Rb₂AuH [R3̄m] by r2SCAN → E_f -0.2 eV per atom